First-principles data

Compound & Symmetry & Method & Result \\
\hline
O3-nickel(IV) oxide & - & r2SCAN meta-GGA & density 4.89 g/cm3; cohesive energy (E_coh) 4.33 eV/atom \\
TlNiCl3 & Pm-3m, #221 & r2SCAN+U+rVV10 & density 5.53 g/cm3 \\
BaNd2MgO5 & Immm, #71 & r2SCAN meta-GGA & density 6.55 g/cm3; formation energy ΔEcp relative to the most competing phases 1 meV atom⁻¹ \\
TiV2Sb & P42/mmc, #131 & DFT (PBE) & density 7.09 g/cm3; formation energy ΔEcp relative to the most competing phases 52 meV atom⁻¹; cohesive energy (E_coh) 4.92 eV/atom; density of states at the Fermi level 1.38 per eV per atom \\